Compound; System; Functional; Average B-Ru distance in the surface bonds [angstrom]; Average O-Ru distance in the surface bonds [angstrom]; Average C-Ru distance in the surface bonds [angstrom]; Mean qB of the largest adsorbed fragment of each molecule [e]; Change in the surface-normal dipole moment per cell compared with the uninhibited surface, positive if its positive end is on the vacuum side [e Å]
clean (0001) surface of ruthenium; inhibitor layer of pinacolborane (bound by HBpin → BC6H12O2* + ½ H2), in-plane cell area 1.57 nm², areal density of 0.6 molecules/nm²; r2SCAN+rVV10; 2.17; 2.22; 2.15; -0.56; 0.83